DD-PBE0 on HSE06 geometries run on HfO2 in Pca21, F on O's site next to La on Hf's site, charge +1, spin 1/2, on the O site with 3 Hf at a mean 2.10 Å, about C1 symmetry, nucleus: Hf with 7 O at 2.01 to 2.33 Å, 2.09 Å from the atom with the most spin (remark: a lower, rearranged state exists; the electron may be partly the host's own; the isotropic part lacks core polarization) finished: isotropic ¹⁷⁷Hf hyperfine coupling a = -23.1 MHz, axial ¹⁷⁷Hf hyperfine coupling b (A∥ = a + 2b) = -1.01 MHz
HSE06 on r2SCAN geometries run on a-Ga-Zn-O (cation ratio Ga:Zn = 5:1), Ga atom (bonded to 4 O; 3.74 Å from the defect) at interstitial H (charge -1; as a hydroxyl; nearest metals Zn at 2.5 Å, Ga at 2.5 Å, Ga at 2.6 Å, Ga at 2.6 Å and Ga at 2.8 Å) (remark: such values missed their lab check; a learned potential made the glass; metals trap two of the electrons) finished: quadrupole coupling C_Q of ⁷¹Ga = -18.4 MHz
DFT-HSE06 run on polar orthorhombic zirconium(IV) oxide, Ba substitutional on Zr (Ba_{Zr}) (remark: the host's gap may be too narrow) finished: transition level above valence band (0/-2) = 1.59 eV, transition level below conduction band (0/-2) = 3.93 eV
DFT-r2SCAN run on GaAs in F-43m, Te on As's site at the perfect screw dislocation, Burgers vector 1/2⟨110⟩, line along ⟨110⟩, core structure: glide set, reconstructed with a double period, one defect per 16.0 Å of line (remark: not checked against measurements) finished: transition level above the bulk valence band (+1/0, at the core) = 0.53 eV, transition level above the bulk valence band (0/-1, at the core) = 0.68 eV
r2SCAN on r2SCAN+rVV10 geometries run on (2×1)-reconstructed Si(100) surface with each dimer atom capped by one Cl, reacted CH2 (inserted into a surface Si-Si bond), coverage 0.85 per nm² (remark: other products may be lower) finished: shift of the vacuum level by the adsorbate (relative to the adsorbate-free surface) = -0.14 eV
DFT-HSE06 run on 2H-molybdenum(IV) telluride in P63/mmc, #194, interstitial O atom (O_{i}) (remark: a lower state may be missing; a charge may not be stable; a further charge may be stable; this method missed its lab check) finished: highest stable charge = 0.00 e, lowest stable charge = -1 e
DD-PBE0 on HSE06 geometries run on wurtzite GaN in P63mc, Ca on Ga's site next to interstitial H, charge +1, spin 1/2, about C1 symmetry finished: net spin on all the Ca atoms = 0.04 electrons, net spin on all the Ga atoms = -0.02 electrons, net spin on all the H atoms = 0.00 electrons, net spin on all the N atoms = 0.98 electrons
r2SCAN+rVV10 run on a-Nb2O5, reaction Nb-O + HCl → Nb-Cl + H-O of one molecule with one Nb-O bond, at one 1.9 Å bond picked as typical, with the attacked Nb bonded to 6 O, and the leaving O to 3 Nb at angles of 106° and 131° to the bond (remark: this method missed its lab check on reaction energies; a learned potential made the glass; other bonds change too; the search is unsure in glasses with a metal; the molecule falls apart with no barrier; the attacked bond doesn't fully break; includes a lasting rearrangement of the glass) finished: reaction energy (from the free gas and the empty glass, negative if favourable) = 0.19 eV
PBE0-D3(BJ)//ωB97X-D3(BJ) run on gas-phase dissociative electron attachment e⁻ + RuH(iPr-amd)(CO)2 → RuH(CO)2⁻ + iPr-amd, iPr-amd: N,N'-diisopropylacetamidinato (remark: not checked against measurements) finished: thermochemical threshold energy at 0 K = 2.51 eV
RPBE ΔSCF on r2SCAN+rVV10 geometries run on bare W(110) surface, surface W atom (bonded to H and 10 W; 0.1 Å below the adsorbate-free surface's top heavy atom) beside the adsorbed product of the step Ta(NMe2)5 → Ta(NMe2)4* + NMe2*, coverage 0.88 per nm² (remark: its lab check passed, but had no case like this; the product may have lower forms) finished: core-level W 4f7/2 binding energy (from the Fermi level, calibrated to one measured line) = 31.05 eV, core-level W 4f7/2 binding-energy shift (relative to the substrate's own line) = -0.34 eV
LAK on r2SCAN geometries run on amorphous phase of In-Ga-Zn-O with 2:3:1 cation stoichiometry, O atom (bonded to 1 In, 1 Ga and 1 Zn at 1.83 to 2.09 Å), defect-free, quenched sample 6 (remark: such values missed their lab check; a learned potential made the glass) finished: quadrupole coupling C_Q of ¹⁷O = 4.14 MHz
PBEsol + defect scattering theory run on Cu3Al in Pmmn, #59, complex of a vacant Cu site and an interstitial C atom (Va_{Cu}–C_{i}), vacancy on the 2b Cu site, with the a axis shorter than b (remark: not checked against measurements) finished: residual resistivity in the dilute limit (averaged over directions) = 12.2 μΩ cm per at.%